Computed values

[PBEsol] MnP-type NiSi (101) twin boundary with Al in place of Ni, solute coverage 0.99 atoms/nm² (remark: not checked against measurements; a lower structure may exist): segregation energy from the same sort of site in bulk NiSi (negative if bound) (most stable site) = -1.71 eV